Compound & Space group & Case & Functional & Result \\
\hline
LiHfRhPb & F-43m & - & PET-OMAD-S (machine-learned potential) & lowest ω$_{opt}$(Γ) (< 0 if imaginary) 125.1 cm-1; mean phonon thermal conductivity κ$_{ph}$ at a temperature of 300 K 5.789 W/m·K; mean κ$_{lat}$ of the monoisotopic crystal at T = 300 K 5.826 W/m·K \\
GeF$_{4}$ & I-43m & under 2 GPa pressure & HSE06+D3 & lowest ω$_{opt}$(Γ) (< 0 if imaginary) 166.5 cm-1 \\
RuHf$_{2}$N$_{3}$ & Immm & keeping the Hf$_{2}$NbN$_{3}$ lattice & PET-MAD-S 1.6 (machine-learned potential) & lowest ω$_{opt}$(Γ) (< 0 if imaginary) -196.1 cm-1 \\
GaZn$_{4}$Ge & Pmmm & - & DFT-PBEsol & lowest ω$_{opt}$(Γ) (< 0 if imaginary) 44.66 cm-1 \\
chalcopyrite CdGeP2 & I-42d & -1.5% uniaxial strain along [001] & DFT-r2SCAN & lowest ω$_{opt}$(Γ) (< 0 if imaginary) 64.28 cm-1 \\
W$_{5}$Nb$_{2}$ & R-3m & - & DFT-r2SCAN & lowest ω$_{opt}$(Γ) (< 0 if imaginary) 141.9 cm-1 \\
NiTi$_{3}$N & Cmcm & - & DFT-PBEsol & lowest ω$_{opt}$(Γ) (< 0 if imaginary) 143.0 cm-1 \\
Tl$_{3}$H$_{2}$Cl & Immm & under 1.5 GPa pressure & CHGNet 0.3.0 (machine-learned potential) & lowest ω$_{opt}$(Γ) (< 0 if imaginary) -34.10 cm-1 \\
Hf$_{2}$S$_{3}$Se & Pm & - & r²SCAN+rVV10 & lowest ω$_{opt}$(Γ) (< 0 if imaginary) 59.67 cm-1 \\
Al$_{3}$Cu$_{2}$Ti & P4/mmm & - & PET-OMat-S (machine-learned potential) & lowest ω$_{opt}$(Γ) (< 0 if imaginary) 110.2 cm-1 \\
LaAs$_{2}$ & P2$_{1}$/m & - & MACE-MPA-0 (machine-learned potential) & lowest ω$_{opt}$(Γ) (< 0 if imaginary) -104.3 cm-1 \\
Lu$_{2}$OSeF$_{2}$ & R-3m & - & DFT-PBEsol & lowest ω$_{opt}$(Γ) (< 0 if imaginary) 53.79 cm-1; direction-averaged optical dielectric constant 5.114; polarization-averaged long-wavelength refractive index 2.261; n$_{e}$ − n$_{o}$ -0.092 \\